Computed values

r2SCAN+rVV10 run on silver selenide (P6_3/mmc) finished: net spin moment = 0.00 Bohr magnetons per atom
PBEsol run on YPt2 (Fd-3m) finished: net spin moment = 0.00 Bohr magnetons per atom